{"formula": "CsAuSe3", "sg": "C2/c", "xc": "r2SCAN+rVV10", "mean Bader charge (Cs) [e]": 0.82, "mean Bader charge (Au) [e]": -0.08, "mean Bader charge (Se) [e]": -0.25}